Computed values

r²SCAN predicts that N at the Σ7 symmetric tilt grain boundary of bcc Mo with boundary plane (321) and tilt axis [-111] (lowest-energy interstitial site, one solute atom per 0.93 nm²) (remark: this method missed its lab check) has a segregation energy from an interstitial site in bulk Mo (negative if bound) of -1.74 eV.